Task: estimate the ωB97X-D3(BJ) result for gaseous Se(OEt)2 (name: diethoxoselenium).
Answer: r(Se-O) (center to ligand) 1.773 angstrom and O–Se–O angle 100 degrees

Task: estimate the PBE0-D3(BJ) result for gaseous Se(OiPr)2.
Answer: r(Se-O) between the central atom and the ligand 1.777 angstrom, IAO net atomic charge on the central selenium atom 0.66 e and atoms-in-molecules (AIM) charge of the central Se atom 0.97 e

Q: What does ωB97X-D3(BJ) give for gaseous SeO2Br2⁻ (doublet, anion of: dibromodioxoselenium)?
A: The r(Se-O) (center to ligand) is 1.607 angstrom, the r(Se-Br) (center to ligand) is 2.596 angstrom, the Br–Se–Br angle is 120 degrees, the ∠Br–Se–O is 106 degrees and the O–Se–O angle is 114 degrees.

Q: What does PBE0-D3(BJ) give for gaseous Se(OSiMe3)2?
A: The r(Se-O) between the central atom and the ligand is 1.777 angstrom, the IAO net atomic charge on the central selenium atom is 0.68 e and the atoms-in-molecules (AIM) charge of the central Se atom is 0.98 e.